First-principles data

| Compound | Space group | Functional | Magnetic moment per atom [Bohr magnetons per atom] |
|---|---|---|---|
| RbEuV2O7 | R3, #146 | r2SCAN meta-GGA | 0.55 |
| Cs2Ge2SiSe5 | P-421m | GGA-PBE | 0.00 |
| Cs4CoO2I | Cmmm, #65 | r2SCAN meta-GGA | 0.00 |
| Li3BeTeBr3 | P3m1, #156 | r2SCAN meta-GGA | 0.00 |
| Cu3Mo2Cl9 | Cm, #8 | r2SCAN meta-GGA | 0.43 |
| LuCo2B2 | I4/mmm, #139 | r2SCAN meta-GGA | 0.00 |
| TiCoB | Pnma | GGA-PBE | 0.00 |
| Pt2B | P63/mmc, #194 | GGA-PBE | 0.00 |